strontium iridium oxide (Sr₃Ir₂O₇) [P2/c] by r2SCAN+rVV10 → shear modulus 54 GPa, Young's modulus 146 GPa
KCuTe [P4/nmm] by r2SCAN+rVV10 → net magnetic moment 0.00 μB/atom
NaScSi2O6 [C2/c], (110) surface by r²SCAN → semilocal electron affinity 1.75 eV, semilocal ionisation energy 7.41 eV
TmBiPo₃ [R3m] by the study of doping limits (r2SCAN+rVV10, against HSE06's band edges) → n-type doping limit below the conduction-band bottom 0.02 eV, p-type doping limit above the valence-band top -0.30 eV